{"formula": "the gas-phase dissociative electron attachment e⁻ + TeH(OtBu) → Te(OtBu) + H⁻", "xc": "PBE0-D3(BJ)//ωB97X-D3(BJ)", "remark": "not checked against measurements", "minimum energy thermochemically required for the reaction at 0 K [eV]": 1.94}
{"formula": "MgO", "sg": "Fm-3m", "case": "Ga on Mg's site next to interstitial H, charge +1, spin 1/2, about C4v symmetry, nucleus: Mg with 6 O at 2.04 to 2.20 Å and 1 H at 2.28 Å, 2.28 Å from the atom with the most spin, mean of 4 alike", "xc": "PBEsol on HSE06 geometries", "remark": "this charge is never the stable one", "²⁵Mg quadrupolar coupling constant C_Q [MHz]": -3.90, "spin density integrated over the atom's Voronoi cell [electrons]": 0.000}
{"formula": "solid Mo(hfac)3", "case": "molecular crystal, space group P-3, 6 formula units per primitive cell", "xc": "rev-vdW-DF2", "remark": "this method missed its lab check on differences between like compounds; this functional's sublimation energies depend on the pseudopotentials", "electronic sublimation energy (no vibrational corrections) [kJ/mol]": 125.3, "ΔH_sub(298 K) estimated as ΔE_static − 2RT [kJ/mol]": 120.3, "cohesive energy of the crystal relative to unrelaxed molecules [kJ/mol]": 130.4, "single-molecule energy change on optimisation in vacuo from the solid-state geometry [kJ/mol]": -5.2}
{"formula": "amorphous In-Ga-Zn oxide (In:Ga:Zn = 1:4:1)", "case": "O atom (neighbours Ga at 1.83 Å (which has 4 O), Ga at 1.87 Å (4 O), In at 2.21 Å (6 O)), defect-free, quenched sample 4, 1 eV broadening, energy scale calibrated to ZnO's measured peak", "xc": "LAK with a full core hole on r2SCAN geometries", "remark": "not checked against measurements; a learned potential made the glass", "X-ray absorption cross-section σ at O K-edge peak 1 of 3 [Mb]": 1.22, "σ_peak (O K-edge, 2nd of 3 peaks) [Mb]": 0.90, "maximum cross-section of the 3rd of 3 peaks in the O K-edge absorption spectrum [Mb]": 0.90}
{"formula": "an O dangling bond (backed by one Si) with added F near the interface of SiO2 on the polar faces of 4H-SiC", "case": "3.3 Å into the amorphous SiO2 from interface 1, the Si face, (0001), of 4H-SiC against SiO2", "xc": "TASK", "remark": "one site in one model; shallow levels aren't counted; a lower structure may be missing; the passivant doesn't stay bonded at the defect; the defect moves or rebonds away from this site; a charge that is stable in HSE06 wasn't tried in r2SCAN; its depth differs with its charge", "stable charge state at the VBM of 4H-SiC [e]": 1, "stable charge state for E_F at the 4H-SiC conduction band minimum [e]": -2}
{"formula": "gas-phase dissociative electron attachment e⁻ + CoFCl(tmeda) → CoCl(tmeda) + F⁻", "case": "tmeda: tetramethylethylenediamine", "xc": "B2GP-PLYP-D3(BJ)//ωB97X-D3(BJ)", "remark": "not checked against measurements", "minimum energy thermochemically required for the reaction at 0 K [eV]": 1.54}
{"formula": "In-Ga-Zn oxide (amorphous, 5:1:6 metal atomic ratio)", "case": "Ga atom (bonded to 4 O; 2.80 Å from the defect) at interstitial H (charge -1; as a hydroxyl; nearest metals Zn at 2.3 Å, In at 2.5 Å, Ga at 2.8 Å, In at 3.0 Å and Zn at 3.2 Å)", "xc": "r2SCAN", "remark": "not checked against measurements; a learned potential made the glass; it may ionize in a larger cell; metals trap two of the electrons, and in HSE06 such forms are almost never as stable as charge +1; includes a lasting rearrangement of the glass; without the cell's charged background, about 0.2 eV higher per unit of positive charge; with the core hole its sign may differ", "ΔE_B(Ga 1s, initial state) with respect to the pristine-film Ga average [eV]": -0.11, "change in the atom's initial-state Ga 1s binding energy on introducing the defect [eV]": 0.06}
{"formula": "adsorbed CF₃CHO on Ir(100)", "xc": "detailed balance with unit sticking on optB88-vdW//rev-vdW-DF2", "remark": "the same calculation in rev-vdW-DF2 missed its lab check on binding energies", "log10 of the thermal desorption rate constant k_des in s⁻¹ at 200 °C": 3.8, "log10 of the thermal desorption rate constant k_des in s⁻¹ at 300 °C": 6.3, "log10 of the thermal desorption rate constant k_des in s⁻¹ at 400 °C": 8.1}
{"formula": "hydroxylated wurtzite ZnO(0001), with 5.6 bridging OH per nm²", "case": "reaction O-H* + ZrCp(NMe2)3 → O-Zr(C5H5)(NMe2)2* + HNMe2 (first ligand exchange), 1.08 nm² cell", "xc": "r2SCAN+rVV10", "remark": "this method missed its lab check on barriers; other bonds change too; the path ends above the lowest product, and the step's own rise may be far lower; the polar slab has an unscreened field", "overall kinetic barrier for reaction and desorption (largest cumulative climb between any state and a later one) [eV]": 0.45}
{"formula": "monoclinic O₂Zr", "case": "lanthanum-hydrogen pair (La_Zr–Hᵢ), charge +1, spin 1/2, about C1 symmetry", "xc": "DD-PBE0 on HSE06 geometries", "remark": "a lower, rearranged state exists", "net spin magnetization summed over all H sites [electrons]": 0.00, "net spin magnetization summed over all La sites [electrons]": 0.03, "net spin magnetization summed over all O sites [electrons]": 1.00, "net spin magnetization summed over all Zr sites [electrons]": -0.03}
{"formula": "W(CH₃)₆ adsorbed on the silicon-terminated (112) face of tetragonal WSi₂ already covered with 6.4 chlorine atoms per square nanometer", "case": "1.24 nm² cell", "xc": "optB88-vdW//rev-vdW-DF2", "remark": "the same calculation in rev-vdW-DF2 missed its lab check on clean surfaces; the surface itself rearranges; an adsorbed state may be short-lived; only a state on top of the layer, and a chemisorbed one may have been missed; the layer has a lower arrangement that the search missed; may include a further rebuilding of the surface", "E_ads (negative if bound) [eV]": -0.62}
{"formula": "borosilicate glass (BSG) with 4 B atoms per 15 Si atoms (Si₃₀B₈O₇₂ cell)", "case": "reaction B-O + HCl → B-Cl + H-O of one molecule with one B-O bond, at one 1.37 Å bond picked for a low transition state, with the attacked B bonded to 3 O, and the leaving O to 1 B and 1 Si at an angle of 130° to the bond", "xc": "r2SCAN on r2SCAN+rVV10 geometries", "remark": "not checked against measurements; the glass is a bond-switching model", "initial-state energy (molecule next to the bond) referenced to the free gas and the bare glass [eV]": -0.24}